Simulation summary

[r²SCAN] BaCo₂NbN₃ in Pmc2₁, No. 26 (remark: the magnetic order is undecided): max. atomic moment = 2.10 μB, μ_0M = 0.36 T, magnitude of the spin polarisation of the Fermi-level density of states = 0.00 %, energy of the lowest non-ferromagnetic order relative to the ferromagnetic state = -17 meV per magnetic atom